{"formula": "low-density non-crystalline InGaZnO₄ (mass density 5.24 g/cm³)", "case": "Zn atom (bonded to 4 O at 1.96 to 2.01 Å), defect-free, quenched sample 7", "xc": "HSE06 on r2SCAN geometries", "remark": "such values missed their lab check; a learned potential made the glass; the sign means little, as η is near 1", "quadrupole coupling C_Q of ⁶⁷Zn [MHz]": -15.9}